Simulation summary

At the AM05 level, IrCo9 (P-6m2) shows a D(E) averaged from about 0.4 eV below to about 0.4 eV above E$_F$ of 1.077 states/eV per atom, a spin polarization near E$_F$ of -34.18 % and a largest local magnetic moment (spin contribution) of 1.612 μ_B.
According to LAK, AlB2-type ScB$_2$ has a D(E) averaged from about 0.4 eV below to about 0.4 eV above E$_F$ of 0.254 states/eV per atom.